First-principles data

## Mo2C (Pbcn), Mn on Mo's site
PBEsol on r2SCAN geometries results
local magnetic moment on Mn: 2.20 μB

## amorphous Ga-Zn oxide (Ga:Zn = 5:1), O atom (bonded to 2 Ga and 1 Zn at 1.83 to 2.01 Å), defect-free, quenched sample 8
LAK on r2SCAN geometries results
remark: such values missed their lab check; a learned potential made the glass
C_Q(¹⁷O): 2.84 MHz